Computed values

With PBEsol on r²SCAN+rVV10 geometries, we obtain for the 8-formula-unit perovskite SrHfO3 cell containing 1 Mg and 1 W in place of Hf atoms (lowest-energy configuration found, zero stress, space group P-1, pseudocubic axes with a ≤ b ≤ c) (remark: not checked against measurements) an average tungsten Born charge along a of 8.03 e, an average Born effective charge of W along the b axis of 8.14 e, an average dynamical effective charge of tungsten in the c direction of 6.48 e, an average magnesium Born charge along a of 2.37 e, an average Born effective charge of Mg along the b axis of 2.38 e and an average dynamical effective charge of magnesium in the c direction of 2.74 e.